{"formula": "Pb₃Hf₂SnO₉", "sg": "No. 156", "case": "N incorporated on the O sublattice (site 2 of 3), site fraction 1/18", "xc": "r2SCAN", "total magnetic moment per cell [μ_B]": 1, "largest local magnetic moment (spin contribution) [μ_B]": 0.682}
{"formula": "ScWF₆", "sg": "No. 225", "case": "Ta incorporated on the W sublattice, site fraction 1/4", "xc": "BEEF-vdW", "remark": "doubtful: a missing or small moment may come from starting with too little spin, or none", "density of states N(E) averaged over approximately EF ± 0.4 eV [states/eV per atom]": 0.934}